DFT results

compound, symmetry, system, functional, remark, result
Si4Ge3C, P-43m, -, GFN1-xTB (tight binding), -, density of states within about 0.4 eV of the Fermi energy 0.286 states/eV per atom; enthalpy of mixing ΔH_mix from the F-43m end members SiC and SiGe 138.4 meV atom⁻¹
Li2BiSbS4, No. 10, -, SevenNet-0 (machine-learned potential), -, bulk modulus K 41 GPa
V2Ni2PtPd, No. 25, -1% biaxial strain in the (100) plane, OFR2, -, mean atomic volume 12.5 A^3/atom
ScIn2N3, No. 164, -1% biaxial strain in the (0001) plane, DFT-PBEsol, -, calculated smallest direct gap 1.209 eV
antifluorite K2S, -, +2% uniaxial strain along [111], WC, -, E(ε) − E(0) 0.653 meV atom⁻¹; uniaxial tensile stress (negative in compression) 0.456 GPa
PtSeO4, No. 82, -, DFT-PBEsol, doubtful: two programs disagree under PBEsol, calculated smallest direct gap 1.168 eV
Mg2ScWS3O3, No. 1, -, DFT-PBEsol, -, formation energy per atom -1.83 eV atom⁻¹
AgAlSnS4, No. 82, -, MACE-MPA-0 (machine-learned potential), -, formation energy per atom -0.59 eV atom⁻¹
Mg3Y2Lu, No. 123, -, DFT-PBEsol, -, density of states within about 0.2 eV of the Fermi energy 1.242 states/eV per atom; Voigt–Reuss–Hill shear modulus 21.45 GPa; VRH Young's modulus 55.37 GPa; elastic constant C11 53.97 GPa; elastic constant C12 38.63 GPa; elastic constant C13 39.51 GPa
Ba2HfSe4, No. 139, -, SevenNet-l3i5 (machine-learned potential), without LO-TO splitting, maximum zone-center phonon frequency (no LO-TO splitting) 211 1/cm
Co2N, Pnnm, +2.4% biaxial strain in the (001) plane, rev-vdW-DF2, without LO-TO splitting, maximum zone-center phonon frequency (no LO-TO splitting) 592 1/cm
CaGe2Si2, P63/mmc, -, PET-OMAD-S (machine-learned potential), -, Voigt–Reuss–Hill shear modulus 31.23 GPa; VRH Young's modulus 80.21 GPa; elastic constant C11 104.0 GPa; elastic constant C12 63.81 GPa; elastic constant C13 38.06 GPa; elastic constant C33 82.21 GPa
ScCo4Zn, F-43m, -, DFT-r2SCAN, -, lowest zone-centre optic mode frequency (negative when imaginary) 131.4 1/cm
Ca2NI, P63/mmc, +1% biaxial strain in the (10-10) plane, r²SCAN+D3(BJ)-ATM, without LO-TO splitting, maximum zone-center phonon frequency (no LO-TO splitting) 471 1/cm
TaNbMo8, No. 65, -1% biaxial strain in the (001) plane, DFT-PBEsol, -, lowest zone-centre optic mode frequency (negative when imaginary) 111.8 1/cm
SiO2, P6322, +2.4% uniaxial strain along [0001], DFT-r2SCAN, -, lowest zone-centre optic mode frequency (negative when imaginary) 36.42 1/cm